| Crystal | Symmetry | Functional | Result |
|---|---|---|---|
| CaLa<sub>2</sub>Cu | Cmcm | DFT-r2SCAN | mean Bader effective charge Q<sub>B</sub> of Ca 1.13 e; mean Bader effective charge Q<sub>B</sub> of La 0.37 e; mean Bader effective charge Q<sub>B</sub> of Cu -1.86 e |
| Fr<sub>3</sub>Am(PO<sub>4</sub>)<sub>2</sub> | P-3m1 | DFT-r2SCAN | mean Bader effective charge Q<sub>B</sub> of Fr 0.89 e; mean Bader effective charge Q<sub>B</sub> of Am 2.23 e; mean Bader effective charge Q<sub>B</sub> of P 3.85 e; mean Bader effective charge Q<sub>B</sub> of O -1.57 e |
| GdInF<sub>6</sub> | Fm-3m | DFT-r2SCAN | mean Bader effective charge Q<sub>B</sub> of Gd 2.39 e; mean Bader effective charge Q<sub>B</sub> of In 2.25 e; mean Bader effective charge Q<sub>B</sub> of F -0.77 e |
| Sc<sub>6</sub>InBi | P4/mmm | DFT-r2SCAN | mean Bader effective charge Q<sub>B</sub> of Sc 0.77 e; mean Bader effective charge Q<sub>B</sub> of In -2.50 e; mean Bader effective charge Q<sub>B</sub> of Bi -2.12 e |
| Sc<sub>2</sub>Ti<sub>3</sub>TaN<sub>6</sub> | C2/m | DFT-r2SCAN | mean Bader effective charge Q<sub>B</sub> of Sc 1.77 e; mean Bader effective charge Q<sub>B</sub> of Ti 1.83 e; mean Bader effective charge Q<sub>B</sub> of Ta 2.15 e; mean Bader effective charge Q<sub>B</sub> of N -1.86 e |
| Sc2Ru12P7 | P-6 | DFT-r2SCAN | mean Bader effective charge Q<sub>B</sub> of Sc 1.67 e; mean Bader effective charge Q<sub>B</sub> of Ru -0.08 e; mean Bader effective charge Q<sub>B</sub> of P -0.33 e |
| ZnScInTe<sub>3</sub> | Pnma | r2SCAN+rVV10 | mean Bader effective charge Q<sub>B</sub> of Zn 0.53 e; mean Bader effective charge Q<sub>B</sub> of Sc 1.68 e; mean Bader effective charge Q<sub>B</sub> of In 0.59 e; mean Bader effective charge Q<sub>B</sub> of Te -0.93 e |
| Sc<sub>6</sub>Co<sub>5</sub>Ni | Cmmm | DFT-r2SCAN | mean Bader effective charge Q<sub>B</sub> of Sc 1.44 e; mean Bader effective charge Q<sub>B</sub> of Co -1.42 e; mean Bader effective charge Q<sub>B</sub> of Ni -1.50 e |
| RbMnVO4 | P63 | r2SCAN+U | mean Bader effective charge Q<sub>B</sub> of Rb 0.89 e; mean Bader effective charge Q<sub>B</sub> of Mn 1.54 e; mean Bader effective charge Q<sub>B</sub> of V 2.26 e; mean Bader effective charge Q<sub>B</sub> of O -1.17 e |
| Sr<sub>2</sub>Ag<sub>4</sub>InGa<sub>3</sub> | P-4m2 | DFT-r2SCAN | mean Bader effective charge Q<sub>B</sub> of Sr 1.42 e; mean Bader effective charge Q<sub>B</sub> of Ag -0.65 e; mean Bader effective charge Q<sub>B</sub> of In 0.06 e; mean Bader effective charge Q<sub>B</sub> of Ga -0.10 e |
| YMg2Ga | P4/mmm | DFT-r2SCAN | mean Bader effective charge Q<sub>B</sub> of Y 1.28 e; mean Bader effective charge Q<sub>B</sub> of Mg 0.55 e; mean Bader effective charge Q<sub>B</sub> of Ga -2.39 e |
| MoNi<sub>6</sub>Sb | Pmm2 | DFT-r2SCAN | mean Bader effective charge Q<sub>B</sub> of Mo 0.75 e; mean Bader effective charge Q<sub>B</sub> of Ni -0.19 e; mean Bader effective charge Q<sub>B</sub> of Sb 0.37 e |